Computed values

## MoSn2S2Se4 [P3m1], at 6 GPa
rev-vdW-DF2 results
average volume per atom: 20.6 Å³/atom

## Ir2 Si1 Zr1 [#63]
r2SCAN results
DOS within ~0.2 eV of EF: 0.559 states/eV per atom

## Nb1 O7 Pb2 Ta1 [#38]
r2SCAN results
ρ_calc: 8.591 g/cm^3
mean nearest-neighbour (NN) spacing: 2.050 Å
lattice parameter a: 5.764 Å
unit-cell edge length b: 3.991 Å
cell length c: 26.89 Å
mean radius of the first coordination shell around the lead site: 2.710 Å

## As2 Ni3 Te2 [#12]
PET-OMat-S (machine-learned potential) results
B0: 93 GPa

## O5 Sc2 Sr2 [#12]
LDA results
calculated bandgap: 3.48 eV

## ThZrTiO6 [Cm], -0.8% uniaxial strain along [100]
r2SCAN results
calculated bandgap: 3.70 eV

## Sb1 Sc2 Sn1 [#63]
LDA results
average volume per atom: 23.0 Å³/atom

## Ge4 Nb3 Ti3 [#38], -2% (001) biaxial strain
BEEF-vdW results
calculated bandgap: 0.00 eV